Formula  Symmetry  Theory  Volume [Å³ per atom]
orthorhombic Pd2Bi  Cmc2_1  HSE  18.8
orthorhombic Ta5W  Cmmm  EAM (force field)  17.6